- O loss from adsorbed N2O to give N2* and O* on Ir(111) after preadsorption of 1.9 C5H5 per nm², 1.61 nm² cell: rev-vdW-DF2 (remark: this method missed its lab check on clean surfaces' barriers; the layer has a lower arrangement that the search missed; counts from the reactant's rearranged layer; the top may be too high, as its layer is in a higher form than the reactant's; the clean surface's cell may differ in width) change in apparent activation energy relative to the clean surface, both measured from the gas phase -0.19 eV
- the reaction Ru(Me-amd)2(CO)2* → Ru(CH3NC(CH3)NCH2)(Me-amd)(CO)2* + H* on Ru(0001) precovered with 5.0 H per nm², 1.59 nm² cell, Me-amd: N,N'-dimethylacetamidinate: RPBE//rev-vdW-DF2 (remark: the search may have missed a lower arrangement of the layer; the clean surface was searched harder than the layer) change in apparent activation energy relative to the clean surface, both measured from the gas phase 0.30 eV